DFT results

BaAl2Sn2 in I4/mmm by LDA → DOS near E_F (about ±0.4 eV) 0.349 states/eV per atom
Pb2STe in R3m, No. 160, (11-20)-oriented surface, thickness t = 12.8 Å by PBEsol → ionization potential (IP) 4.59 eV
RuAgCu2, slab model of the (11-20) surface, ≈8 Å thick, Ag → Pt substitution at the outermost Ag sites by HSE06 → WF 4.67 eV
ScNiSn in P-62m, (10-10) surface, 18.5 Å film by r2SCAN → DOS near E_F (about ±0.2 eV) 0.493 states/eV per atom
Nb8Ir in Fmmm, neutral Ir vacancy, 36-atom cell by r2SCAN → mean outward relaxation of the nearest neighbours around the defect -0.067 Å, largest host-atom relaxation distance 0.085 Å
SrPd2In in R-3m, No. 166 by mBEEF (remark: doubtful) → mean Fermi speed 6.808 10⁵ m/s
AuCu2In4 in C2/m, No. 12 by PET-MAD-S 1.6 (machine-learned potential) (remark: without LO-TO splitting) → highest phonon wavenumber at q = 0 (without LO–TO splitting) 175 cm⁻¹
ScSnTe in P4/nmm, (001) surface, 8.8 Å film by r²SCAN+SOC → WF 5.33 eV